At the DD-PBE0 on HSE06 geometries level, a defect pair of a cadmium substitutional on gallium and a manganese substitutional on gallium in GaN (charge -1, spin 2, about Cs symmetry, nucleus: Mn with 4 N at 1.87 to 2.01 Å, part of the defect and with the most spin) (remark: transition-metal guests' couplings missed their lab check; the orbital term is left out, and may be large) shows an isotropic part of the manganese-55 hyperfine interaction of -97.9 MHz and an axial hyperfine constant b(⁵⁵Mn) (A∥ = A_iso + 2b) of -19.5 MHz.